First-principles data

Task: estimate the r2SCAN+rVV10 result for K4La3UTe8 (R-3m).
Answer: μ_0M_s 0.057 T

Q: What does r2SCAN meta-GGA give for orthorhombic InZr₄Sc (Cmmm) (remark: metallic, and in good metals electrons carry most of the heat)?
A: The Pugh's ratio B/G is 2.62, the P-wave velocity VP is 4.46 km s⁻¹, the sound velocity vT (shear mode) is 2.25 km s⁻¹, the vm is 2.52 km s⁻¹, the ΘD is 264 K and the minimum lattice thermal conductivity κ_min is 0.62 W/(m·K).

Q: What does r2SCAN+rVV10 give for Rb2KMg2Cl7 (I4/mmm)?
A: The electron effective mass is 0.43 m₀.

Task: estimate the r2SCAN meta-GGA result for Sc2Pd8Te (P4/mmm).
Answer: volume-specific absorption cross-section σ_abs/V of a small sphere in H₂O (400–700 nm) 11 μm²/μm³ and volume-specific absorption cross-section σ_abs/V of a small sphere in H₂O (700–1350 nm) 3.1 μm²/μm³

Task: estimate the r2SCAN meta-GGA result for tetragonal Rh₃NiCa₂Sb₄ (P-4m2).
Answer: cell volume per atom 21 Å³/atom

Q: What does r2SCAN+rVV10 give for trigonal ZnTlKCl₆ (P312)?
A: The electron effective mass is 1.00 m₀.

Task: estimate the r2SCAN meta-GGA result for monoclinic Pt₂O₂F₃ (C2/c).
Answer: mean Pt Bader volume 13.4 Å3, mean O Bader volume 10.3 Å3 and mean F Bader volume 11.7 Å3

Task: estimate the r2SCAN meta-GGA result for hexagonal GaZr₄C₃ (P6₃/mmc).
Answer: ρλ along the worst axis 178 ×10⁻¹⁶ Ω m²

Q: What does r2SCAN meta-GGA give for tetragonal AlAg₃Mg₄ (P4/mmm)?
A: The 4d-projected local density of states at the Fermi level per eV per silver atom is 0.027 and the 3p-projected local density of states at the Fermi level per eV per aluminum atom is 0.42.

Q: What does r2SCAN meta-GGA give for tetragonal In₂ZnPd₉ (P4/mmm)?
A: The ρλ along the worst axis is 10.6 ×10⁻¹⁶ Ω m².

Q: What does r2SCAN meta-GGA give for tetragonal SnFeMn₂N (P4/mmm)?
A: The CIELAB lightness is 76, the CIE 1976 a* coordinate is 1, the CIELAB b* (+ yellow, − blue) is 3 and the colour coordinate C* (CIELAB) is 3.

Task: estimate the r2SCAN+rVV10 result for orthorhombic CH₆ClN₂NaO₂ (Pmn2₁).
Answer: DOS effective mass md* of the conduction band 0.58 m₀, NC (300 K) 1.1e+19 cm^-3, spacing of the two lowest CBs 0.30 eV, effective mass (holes) 5.2 m₀, DOS effective mass m*_DOS (holes) 9.1 m₀ and VB effective density of states at 300 K 6.9e+20 cm^-3

Q: What does r2SCAN meta-GGA give for hexagonal CoZr₆Se₂ (P-62m)?
A: The mean net atomic charge of Zr from Bader analysis is 0.88 e, the mean net atomic charge of Co from Bader analysis is -2.02 e and the mean net atomic charge of Se from Bader analysis is -1.63 e.

Q: What does HSE06 hybrid DFT give for orthorhombic BiGd₃O₄Br₄ (Amm2)?
A: The calculated Eg (direct) is 4.87 eV and the calculated Eg (with SOC) is 4.36 eV.

Q: What does r2SCAN meta-GGA give for rhombohedral Cs₂CaC₂O₆ (R-3m)?
A: The mean Cs Bader volume is 32.1 Å3, the mean Ca Bader volume is 12.1 Å3, the mean C Bader volume is 3.5 Å3 and the mean O Bader volume is 16.3 Å3.

Task: estimate the r2SCAN meta-GGA result for orthorhombic WBe₃N₄ (Pmn2₁).
Answer: distance to the convex hull 0.0 meV atom⁻¹, crystal binding energy relative to isolated atoms 5.79 eV/atom, theoretical density 6.23 g/cc and ΔEf with SOC -0.970 eV/atom

Task: estimate the r2SCAN meta-GGA result for Sc4Ta2Sn3C3 (C2/c).
Answer: 3d-projected local density of states at the Fermi level per eV per scandium atom 0.44, 5d-projected local density of states at the Fermi level per eV per tantalum atom 0.68, 5s-projected local density of states at the Fermi level per eV per tin atom 0.023, 5p-projected local density of states at the Fermi level per eV per tin atom 0.20 and 2p-projected local density of states at the Fermi level per eV per carbon atom 0.083

Q: What does r2SCAN meta-GGA give for LaRh4B4 (P42/n)?
A: The volume-specific absorption cross-section σ_abs/V of a small sphere in H₂O (400–700 nm) is 13 μm²/μm³ and the volume-specific absorption cross-section σ_abs/V of a small sphere in H₂O (700–1350 nm) is 4.8 μm²/μm³.

Task: estimate the r2SCAN meta-GGA result for Co2CrSi (Fm-3m).
Answer: elastic tensor component C11 326 GPa, elastic tensor component C12 205 GPa and elastic tensor component C44 174 GPa

Task: estimate the r2SCAN+rVV10 result for monoclinic Pu₃Cs₂S₆ (C2/m).
Answer: n(Cs 5p) per atom summed over filled states 6.0, occupied Cs 5p band center relative to the valence band maximum -8.96 eV, n(Pu 6d) per atom summed over filled states 2.1, n(Pu 5f) per atom summed over filled states 5.2, occupied Pu 5f band center relative to the valence band maximum -1.10 eV and n(S 3p) per atom summed over filled states 4.6

Q: What does r2SCAN meta-GGA give for rhombohedral UB₂C (R-3m)?
A: The EFG tensor eigenvalue Vzz for B is -0.87 ×10²¹ V/m², the electric field gradient asymmetry η at the boron nucleus is 0.98, the size of the B NMR quadrupolar coupling CQ is 0.851 MHz, the B NQR frequency ν_NQR (highest line) is 0.489 MHz, the EFG tensor eigenvalue Vzz for C is 2.29 ×10²¹ V/m² and the electric field gradient asymmetry η at the carbon nucleus is 0.73.

Task: estimate the r2SCAN+U result for NpSnF6 (Fm-3m).
Answer: nearest-neighbour bond length d(Np–F) 2.18 Å and nearest-neighbour bond length d(Sn–F) 2.38 Å

Task: estimate the r2SCAN meta-GGA result for rhombohedral NbSrO₃ (R-3c).
Answer: Re εr at 633 nm wavelength -1.4 and imaginary part of the dielectric constant at a wavelength of 633 nm 0.43

Task: estimate the r2SCAN meta-GGA result for monoclinic RbNpP₂O₈ (C2/m).
Answer: electron effective mass along [010] 5.6 m₀ and electron effective mass along a direction 2° from [100] 28 m₀